Calculated properties

compound  symmetry  method  lowest zone-centre optic mode frequency (negative when imaginary) [cm-1]
Ir2PtPd  P4/mmm, #123  DFT (PBEsol)  92.73